DFT results

* Ni2NCl (P-4m2): r²SCAN (remark: doubtful: it includes the strain energy of another functional's geometry) enthalpy of formation 0.0 eV/atom